Computed values

Q: What does CCSD(T) at the basis limit give for the pathway for Si(NH<sub>2</sub>)(GeH<sub>3</sub>) insertion into the H<sub>3</sub>Si-SH bond?
A: The E(TS) − E(separated reactants) for insertion is 21.62 kJ/mol and the E(products) − E(reactants) is -162.90 kJ/mol.

Q: What does MP2 (PySCF, basis: jun-cc-pV(Q+d)Z) give for the pathway for AlCl insertion into the H<sub>3</sub>Si-GeH<sub>3</sub> bond?
A: The E(TS) − E(separated reactants) for insertion is 108.94 kJ/mol.

Q: What does MP2 (Psi4) give for the pathway for Al(SiH<sub>3</sub>) insertion into the H<sub>3</sub>Si-SiH<sub>2</sub>Cl bond?
A: The E(TS) − E(separated reactants) for insertion is 1.91 kJ/mol.

Task: estimate the CCSD(T) at the basis limit result for the pathway for SnHCl insertion into the H<sub>3</sub>Si-PH<sub>2</sub> bond.
Answer: E(TS) − E(separated reactants) for insertion 84.17 kJ/mol and E(products) − E(reactants) -76.14 kJ/mol

Q: What does CCSD(T) at the basis limit give for the insertion of AlF into H3Si-SH?
A: The E(TS) − E(separated reactants) for insertion is 89.87 kJ/mol and the E(products) − E(reactants) is -116.11 kJ/mol.

Task: estimate the CCSD(T) at the basis limit result for the pathway for InBr insertion into the H<sub>3</sub>Si-PH<sub>2</sub> bond.
Answer: E(TS) − E(separated reactants) for insertion 160.08 kJ/mol and E(products) − E(reactants) 7.60 kJ/mol

Q: What does MP2 (Psi4, basis: jun-cc-pV(Q+d)Z) give for the oxidative addition of the ClH<sub>2</sub>Si–F bond to AlF?
A: The E(TS) − E(separated reactants) for insertion is 83.41 kJ/mol.

Q: What does CCSD(T) at the basis limit give for the pathway for AlBr insertion into the H<sub>3</sub>C-SiH<sub>3</sub> bond?
A: The E(TS) − E(separated reactants) for insertion is 175.55 kJ/mol, the E(products) − E(reactants) is -70.52 kJ/mol and the S–T gap of the attacking species is 277.34 kJ/mol.

Q: What does CCSD(T) (PySCF, basis: cc-pV(T+d)Z) give for the insertion of SiCl2 into H3Si-SiH3?
A: The E(TS) − E(separated reactants) for insertion is 87.53 kJ/mol.